At the DFT-r2SCAN level, Hf₅Ru₄Ni [P4/mmm] shows a density of states within about 0.2 eV of the Fermi level of 0.567 states/eV per atom.
According to BEEF-vdW, GdPt₂Si₂(100) [P4/nmm] (8.3 Å thick film) has a net moment of 1.40 μB/atom.
According to DFT-r2SCAN, Li₂Cu₂In₈AsP₃S₈ [Pm] has an energy of formation of -0.70 eV/atom.
According to MACE-MPA-0 (machine-learned potential), PdCu2Ag6 [Immm] has a volume of 16.4 Å³/atom.
According to r2SCAN+D3(BJ), KYO₂(112̄0) [P6₃/mmc] (5.1 Å thick film) has a calculated smallest direct gap of 2.161 eV.
At the DFT-PBEsol level, a neutral Rh-site vacancy (11-fold site) in SrRh₆GeAs₃ [P6̄m2] (33-atom host supercell) shows a density of states within about 0.4 eV of the Fermi level of 0.461 states/eV per atom.
At the DFT-PBEsol level, a neutral O-site vacancy (next to 1 Ru and 1 Sc) in Ba₃ScRu₂O₉ [P3̄m1] (30-atom host supercell) (remark: doubtful) shows a density of states within about 0.4 eV of the Fermi level of 0.452 states/eV per atom, a spin polarisation near the Fermi level of 2.96 %, a net spin moment of the cell of 4.044 μB and a largest spin moment on one atom of 1.128 μB.
At the DFT-r2SCAN level, a neutral Ge-site vacancy in KNaGeO₃ [Pna2₁] (48-atom host supercell) shows a net spin moment of the cell of 2 μB and a largest spin moment on one atom of 0.715 μB.
According to optPBE-vdW, SrGa₅(112̄0) [P6/mmm] (11.4 Å thick film) (remark: doubtful) has a density of states within about 0.2 eV of the Fermi level of 0.518 states/eV per atom.
At the optPBE-vdW level, TaNb₂Mo₉ [Immm] shows an energy of formation of -0.10 eV/atom.
At the DFT-PBEsol level, Pd on the Pt site in BaPt₄Ge₁₂ [Im3̄] (on 1 of 8 sublattice sites) shows a density of states within about 0.4 eV of the Fermi level of 0.478 states/eV per atom.
According to DFT-HSE06, ordered Ba₁.₅Sr₀.₅CuSi₂O₇ [Cm] has a calculated band gap of 3.58 eV.
According to DFT-r2SCAN, the (100) surface of YSc2N3 [P4/nmm] (8.2 Å film) has a mean distance to the nearest neighbour of 2.179 Å, a distance between the film's outermost nuclei of 6.665 Å and a shortest distance between two atoms of 2.047 Å.
According to r2SCAN+D3(BJ), Br on the Se site (site 4 of 6) in ordered Hf₀.₂₅Zr₀.₇₅Se₁.₅Te₀.₅ [Cm] (on 1 of 24 sublattice sites) has a substitution energy of -0.08 eV.
At the DFT-HSE06 level, a sheet of Li2OsCl6 [R-3] (1 layer) shows a net moment of 0.22 μB/atom.
According to HSE12, Pd on the Si site (site 2 of 2) in beta-FeSi₂ (on 1 of 16 sublattice sites) has a calculated widest gap near the Fermi level of 0.936 eV and a calculated gap between filled and empty levels of 0.936 eV. In experiments on FeSi2 (β, Cmce), the band gap is 0.83 eV (single crystal, indirect, p-type, extrapolated to 0 K, exciton binding energy of 12.6 meV assumed, optical absorption).